Calculated properties

Cu2GaBi (P-6m2) by PW91 (remark: doubtful: it includes the strain energy of another functional's geometry) => E_form 0.09 eV atom⁻¹